First-principles data

Q: What does r²SCAN+rVV10 shifted to the HSE06 gap give for RbK3Na2Bi2 in #156?
A: The long-wavelength index of refraction is 2.84, the ε$_{inf}$ is 8.04, the refractive index at a wavelength of 589 nm is 3.68, the optical birefringence (λ → ∞) is 0.177, the birefringence at 589 nm is 0.456 and the optical absorption edge at 1 μm⁻¹ (direct transitions only) is 0.61 eV.

Q: What does r²SCAN+rVV10 give for K$_3$YPu$_2$Te$_6$ (potassium yttrium plutonium telluride) in C2/m?
A: The electron m* (∥ a) is 9.2 m₀ and the effective mass of electrons along the crystallographic b axis is 18 m₀.

Task: estimate the DFT-r2SCAN result for the Sc-Pd-Pt compound Sc$_4$PdPt$_3$ in P4/mmm.
Answer: average imaginary part of the interband relative permittivity (800–2500 nm) 12

Task: estimate the r²SCAN with spin–orbit coupling result for WMnRu2 in Fm-3m.
Answer: Mn orbital moment for magnetization along the a axis 0.017 Bohr magnetons and Ru orbital moment for magnetization along the a axis 0.011 Bohr magnetons